Calculated properties

Se substituting for As (next to 1 Sn and 3 Zn) in ZnSnAs2 (R3m) (12.5% Se) was studied in LDA (remark: doubtful), where its density of states within about 0.4 eV of the Fermi energy equals 0.174 states/eV per atom.
Within LAK, an O(C) center (next to 2 Hf, 2 Nb and 2 Ta) in HfTaNb2C4 (No. 65) (12.5% O substitution) is found to have a density of states within about 0.4 eV of the Fermi energy of 0.266 states/eV per atom.
Ni (Fm-3m) was studied in AM05, where its density of states within about 0.4 eV of the Fermi energy equals 1.610 states/eV per atom, its spin polarization near the Fermi level equals -66.84 % and its largest atomic spin magnetic moment equals 0.636 μB. As measured, it has an ordered moment of 0.6 μB (fcc, for Ni, 0 K, neutron diffraction).
A Cr(Fe) center in LiFeP (No. 129) (25% Cr substitution) was studied in PBEsol, where its density of states within about 0.4 eV of the Fermi energy equals 0.670 states/eV per atom, its spin polarization near the Fermi level equals -24.36 %, its net spin magnetization integrated over the cell equals 1.697 μB and its largest atomic spin magnetic moment equals 0.543 μB.
Within PBEsol, an Y(Al)^0 center (14-fold site) in YCu4Al8 (No. 71) (supercell of 26 atoms) is found to have a density of states within about 0.4 eV of the Fermi energy of 0.322 states/eV per atom.
Hf2ZrTiSi8 (Pm) was studied in LDA, where its density of states within about 0.4 eV of the Fermi energy equals 0.251 states/eV per atom.
Within PBE+D3(BJ), a Se(S)^0 center (site 2 of 5) in NbW3S5Se3 (No. 8) (supercell of 24 atoms) (remark: doubtful) is found to have a density of states within about 0.4 eV of the Fermi energy of 0.251 states/eV per atom.
A Cd(Al) center (site 2 of 5) in GaAl5N5P (No. 156) (1/15 substitution) was studied in PBE, where its density of states within about 0.4 eV of the Fermi energy equals 0.029 states/eV per atom.
Within PBE, CoNiCd2Sb8 (No. 2) is found to have a density of states within about 0.4 eV of the Fermi energy of 0.616 states/eV per atom and an enthalpy of mixing ΔH_mix from the P21/c end members NiCdSb4 and CoCdSb4 of 0.150 meV/atom.
Ta2Si (No. 72) (ε_biaxial = -1%, strain plane (100)) was studied in PBE, where its density of states within about 0.4 eV of the Fermi energy equals 0.572 states/eV per atom.
Within PBEsol, a neutral Si interstitial in Pt2Si (I4/mmm) (24-atom cell) is found to have a density of states within about 0.4 eV of the Fermi energy of 0.384 states/eV per atom.
Within rVV10, SnCdSeTe (No. 160) is found to have a density of states within about 0.4 eV of the Fermi energy of 0.182 states/eV per atom.
In substituting for Ge in Sn2GeSi (R3m) (14.3% In) was studied in LDA, where its density of states within about 0.4 eV of the Fermi energy equals 0.171 states/eV per atom.
Within r2SCAN+D3(BJ), a La(Y) center in YBr (No. 164) (25% La substitution) is found to have a density of states within about 0.4 eV of the Fermi energy of 0.975 states/eV per atom.
A Bi(Ta) center (3-fold site) in Ta2NbN3 (No. 174) (25% Bi substitution) was studied in LAK, where its density of states within about 0.4 eV of the Fermi energy equals 0.219 states/eV per atom.
Within PBEsol, a Se(N) center (site 4 of 5) in Ta3Nb3CN5 (No. 99) (20% Se substitution) is found to have a density of states within about 0.4 eV of the Fermi energy of 0.420 states/eV per atom.